{"formula": "monoclinic Ir2Nd5", "sg": "C2/c, monoclinic", "xc": "r2SCAN meta-GGA", "remark": "metallic, and in good metals electrons carry most of the heat", "electronic thermal conductivity LσT at room temperature (Wiedemann–Franz) [W/(m K)]": 3.5, "B/G": 3.04, "vl [km s⁻¹]": 3.04, "transverse elastic wave velocity vt [km s⁻¹]": 1.45, "Debye sound velocity vD [km s⁻¹]": 1.63, "Debye temperature [K]": 158, "minimum lattice thermal conductivity κ_min [W/(m K)]": 0.35}
{"formula": "orthorhombic CoZr3Ge2", "sg": "Pnma, orthorhombic", "xc": "r2SCAN meta-GGA", "n(Ge 4p) per atom summed over filled states": 3.2, "DOS-weighted average of E − EF over occupied Ge 4p states [eV]": -2.95}
{"formula": "orthorhombic Al3GaBa2", "sg": "Pmm2, orthorhombic", "xc": "r2SCAN meta-GGA", "electronic DOS at the Fermi energy [per eV per atom]": 0.43}
{"formula": "CoSi64", "sg": "P-43m", "xc": "r2SCAN meta-GGA", "mean Bader basin volume V_Bader of Co [Å³]": 12.6, "mean Bader basin volume V_Bader of Si [Å³]": 20.0}
{"formula": "FeNi2Al4", "sg": "R-3m", "xc": "r2SCAN meta-GGA", "dNN(Ni–Al) [Å]": 2.42, "dNN(Fe–Al) [Å]": 2.51}
{"formula": "Ti5RuIr4", "sg": "P4/mmm", "xc": "r2SCAN meta-GGA", "total DOS at the Fermi energy calculated with SOC [per eV per atom]": 0.91, "cohesive energy with SOC [eV atom⁻¹]": 6.34}
{"formula": "gamma-TiH", "sg": "P4_2/mmc, tetragonal", "xc": "r2SCAN meta-GGA", "imaginary dielectric function ε2 (interband only) at 3 eV": 15, "imaginary dielectric function ε2 (interband only) at 5 eV": 3.7}
{"formula": "monoclinic GaCo", "sg": "C2/m, monoclinic", "xc": "r2SCAN meta-GGA", "elastic tensor component C11 [GPa]": 257, "elastic tensor component C12 [GPa]": 114, "elastic tensor component C13 [GPa]": 87.8, "elastic tensor component C22 [GPa]": 197, "elastic tensor component C23 [GPa]": 145, "elastic tensor component C33 [GPa]": 278}
{"formula": "spinel Sc2MgTe4", "xc": "r2SCAN+rVV10", "mean net atomic charge of Mg from Bader analysis [e]": 1.61, "mean net atomic charge of Sc from Bader analysis [e]": 1.72, "mean net atomic charge of Te from Bader analysis [e]": -1.26}
{"formula": "tetragonal GaRbTe2", "sg": "I4/mcm, tetragonal", "xc": "HSE06 hybrid DFT", "computed Eg^dir [eV]": 1.88, "computed band gap with SOC [eV]": 1.27, "computed minimum direct band gap with spin-orbit coupling [eV]": 1.87}
{"formula": "tetragonal Zn2RuSc2", "sg": "I4/mmm, tetragonal", "xc": "r2SCAN meta-GGA", "absorption cross section per unit volume of a small sphere in water from 400 to 700 nm [μm²/μm³]": 14, "absorption cross section per unit volume of a small sphere in water from 700 to 1350 nm [μm²/μm³]": 3.6}
{"formula": "monoclinic In3Bi2O8", "sg": "C2/m, monoclinic", "xc": "r2SCAN meta-GGA", "total DOS at the Fermi energy calculated with SOC [per eV per atom]": 0.32}
{"formula": "tetragonal Nb2S", "sg": "P4/nmm, tetragonal", "xc": "r2SCAN+rVV10", "dNN(Nb–S) [Å]": 2.53}
{"formula": "trigonal PbIrRbH6", "sg": "P3m1, trigonal", "case": "193Ir Mössbauer effect", "xc": "r2SCAN meta-GGA", "δ(Ir) relative to metallic Ir [mm/s]": 0.48}
{"formula": "trigonal GaYI", "sg": "P-3m1, trigonal", "xc": "r2SCAN+rVV10", "modulus of rigidity (G) [GPa]": 22.3, "Young's modulus E [GPa]": 55.0, "Poisson coefficient": 0.23, "ρ_calc [g cm⁻³]": 5.53, "K [GPa]": 30.3, "universal elastic anisotropy (AU)": 2.4}
{"formula": "orthorhombic CuRb2Cl4", "sg": "Cmce, orthorhombic", "xc": "r2SCAN+U+rVV10", "E_hull [meV/atom]": 0.0, "ρ_calc [g cm⁻³]": 3.22}